Calculated properties

* anatase titania in I41/amd, Fe_{Ti} defect, total spin moment of 4 μB in the +2 charge state and 3 μB in the +1 charge state: HISS (remark: the same atoms are lower as another defect; the spin is unsure; a lower electronic state was found; the host also self-traps holes; such values missed their lab check) vertical photoionization energy (hole release from charge +2) 2.61 eV
* quartz (silicon dioxide) in P3221, (N_{O} + Li_{i}) complex, overall spin moment 1 μB when the defect charge is -1, 0 μB when it is -2, metastable arrangement when it is -2: DD-r2SCAN (remark: one charge is never the lowest (negative U); the pair isn't bound at some charges; such values missed their lab check) vertical photoionization energy (electron release from charge -2) 3.77 eV, vertical emission energy if radiative (hole capture at charge -2) 6.81 eV
* HfZrO4 in Pc, Au on Hf's site, net spin 1 μB at charge 0 and 0 μB at charge -1: r2SCAN meta-GGA (remark: the host also self-traps holes; such energies were too low in their lab check) vertical photoionization energy (hole release from charge 0) 1.96 eV
* beta-gallium(III) oxide, Se_{O} defect, O site, CN = 3 (Ga), d_avg = 1.91 Å, M = 0 μB (q = +4), 1 μB (q = +3), metastable at q = +4: HISS (remark: it has rearranged away from the named sites; a lower electronic state was found; one charge is never the lowest (negative U); the host also self-traps holes; such values missed their lab check) vertical photoionization energy (hole release from charge +4) 4.44 eV